Calculated properties

- cubic yttrium(III) oxide (Ia-3), V_Y, 6-fold O-coordinated Y site, mean distance 2.28 Å, total magnetic moment 2 μB for q = +1 and 1 μB for q = 0: HISS (remark: such values missed their lab check) vertical emission energy for radiative electron capture at charge state +1 3.45 eV, E_opt (vertical), electron photoionization to the conduction band from charge 0 6.26 eV
- 4H-carborundum, V_Si–Ga_Si, hk configuration on Si sites, total magnetic moment 3 μ_B for q = -2 and 2 μ_B for q = -3: DD-r²SCAN (remark: the spin is unsure; the pair isn't bound at some charges; such values missed their lab check) vertical emission energy for radiative electron capture at charge state -2 0.33 eV, E_opt (vertical), electron photoionization to the conduction band from charge -3 1.03 eV, photon energy of vertical emission on hole capture at charge -3, if radiative 2.47 eV, Franck-Condon photoionization energy for hole release from charge -2 3.18 eV
- monoclinic HfO2 (P21/c), W on Hf's site next to a vacancy of O, on the O site with 3 Hf neighbours at a mean 2.08 Å, net spin 2 μB at charge 0 and 3 μB at charge -1, in a metastable form at charge 0: r2SCAN (remark: the host also self-traps holes; such energies were too low in their lab check) photon energy of vertical emission on hole capture at charge -1, if radiative 2.59 eV, Franck-Condon photoionization energy for hole release from charge 0 4.46 eV
- HfSiO4 (I41/amd), Mn on Hf's site, net spin 4 μB at charge +1 and 3 μB at charge 0: r2SCAN (remark: the spin is unsure; such energies were too low in their lab check) vertical emission energy for radiative electron capture at charge state +1 5.28 eV, Franck-Condon photoionization energy for hole release from charge +1 0.71 eV
- hexagonal La2O3 (P-3m1), C on O's site, net spin 1 μB at charge +3 and 2 μB at charge +2, in a metastable form at charge +3: r2SCAN (remark: one charge is never the lowest (negative U); the host also self-traps holes; such energies were too low in their lab check) photon energy of vertical emission on hole capture at charge +2, if radiative 0.21 eV, Franck-Condon photoionization energy for hole release from charge +3 2.35 eV
- zincblende zinc(II) sulfide, V_S, μ_tot(q = +1) = 1 μB, μ_tot(q = 0) = 0 μB: HSE06 (remark: one charge is never the lowest (negative U); such energies were too low in their lab check) vertical emission energy for radiative electron capture at charge state +1 0.89 eV, Franck-Condon photoionization energy for hole release from charge +1 2.49 eV
- wurtzite aluminium nitride (P63mc), V_Al–Mg_Al, μ_tot(q = -2) = 2 μB, μ_tot(q = -3) = 1 μB: HISS (remark: the pair isn't bound at some charges; such values missed their lab check) vertical emission energy for radiative electron capture at charge state -2 2.30 eV, E_opt (vertical), electron photoionization to the conduction band from charge -3 4.10 eV, photon energy of vertical emission on hole capture at charge -3, if radiative 2.52 eV, Franck-Condon photoionization energy for hole release from charge -2 4.31 eV
- wurtzite beryllia (P63mc), F_O, μ_tot(q = 0) = 1 μB, μ_tot(q = -1) = 0 μB: HISS (remark: one charge is never the lowest (negative U); such values missed their lab check) vertical emission energy for radiative electron capture at charge state 0 0.29 eV, E_opt (vertical), electron photoionization to the conduction band from charge -1 5.26 eV, photon energy of vertical emission on hole capture at charge -1, if radiative 5.58 eV, Franck-Condon photoionization energy for hole release from charge 0 10.55 eV
- wurtzite GaN (P63mc), Sn on Ga's site next to interstitial H, net spin 1 μB at charge +1 and 0 μB at charge 0, in a metastable form at charge 0: HSE06 (remark: one charge is never the lowest (negative U); such energies were too low in their lab check) vertical emission energy for radiative electron capture at charge state +1 0.28 eV, E_opt (vertical), electron photoionization to the conduction band from charge 0 1.91 eV, photon energy of vertical emission on hole capture at charge 0, if radiative 1.30 eV, Franck-Condon photoionization energy for hole release from charge +1 2.93 eV
- hafnium zirconate (HfZrO4) (Pc), Y_Zr, μ_tot(q = 0) = 1 μB, μ_tot(q = -1) = 0 μB: DD-r²SCAN (remark: the same atoms are lower as another defect; such values missed their lab check) vertical emission energy for radiative electron capture at charge state 0 4.01 eV
- β-Ga2O3 (C2/m), Co on Ga's site, on the Ga site with 6 O neighbours at a mean 2.00 Å, net spin 2 μB at charge 0 and 3 μB at charge -1, in a metastable form at charge 0: r2SCAN (remark: a lower electronic state was found; such energies were too low in their lab check) vertical emission energy for radiative electron capture at charge state 0 0.17 eV, E_opt (vertical), electron photoionization to the conduction band from charge -1 2.18 eV
- h-boron nitride (P63/mmc), V_B, μ_tot(q = -1) = 2 μB, μ_tot(q = -2) = 1 μB: HISS (remark: such values missed their lab check) vertical emission energy for radiative electron capture at charge state -1 0.93 eV, E_opt (vertical), electron photoionization to the conduction band from charge -2 3.25 eV, photon energy of vertical emission on hole capture at charge -2, if radiative 3.01 eV, Franck-Condon photoionization energy for hole release from charge -1 5.33 eV
- rutile SnO2 (P42/mnm), Cu on Sn's site, net spin 3 μB at charge 0 and 2 μB at charge -1: HISS (remark: the spin is unsure; such values missed their lab check) vertical emission energy for radiative electron capture at charge state 0 1.35 eV, E_opt (vertical), electron photoionization to the conduction band from charge -1 3.84 eV, photon energy of vertical emission on hole capture at charge -1, if radiative 0.21 eV, Franck-Condon photoionization energy for hole release from charge 0 2.70 eV
- α-germanium, P_Ge–As_Ge, spin-polarized, total moment 1 μB at charge state +1 and 0 μB at charge state 0, not the lowest-energy structure but a metastable one at charge state 0: HSE06 (remark: the pair isn't bound at some charges; such energies were too low in their lab check) vertical emission energy for radiative electron capture at charge state +1 0.22 eV, E_opt (vertical), electron photoionization to the conduction band from charge 0 0.54 eV, photon energy of vertical emission on hole capture at charge 0, if radiative 0.25 eV, Franck-Condon photoionization energy for hole release from charge +1 0.57 eV
- bixbyite In2O3 (Ia-3), Te on O's site, net spin 1 μB at charge +5 and 0 μB at charge +4: r2SCAN (remark: one charge is never the lowest (negative U); it has rearranged away from the named sites; an unsure charge correction; one charge would lose its carrier to a band; such energies were too low in their lab check) vertical emission energy for radiative electron capture at charge state +5 0.91 eV
- beta-trisilicon tetranitride (P63/m), P_Si–Ge_Si, μ_tot(q = +1) = 0 μB, μ_tot(q = 0) = 1 μB: HSE06 (remark: one charge is never the lowest (negative U); such energies were too low in their lab check) vertical emission energy for radiative electron capture at charge state +1 0.15 eV, E_opt (vertical), electron photoionization to the conduction band from charge 0 2.73 eV, photon energy of vertical emission on hole capture at charge 0, if radiative 3.04 eV, Franck-Condon photoionization energy for hole release from charge +1 5.62 eV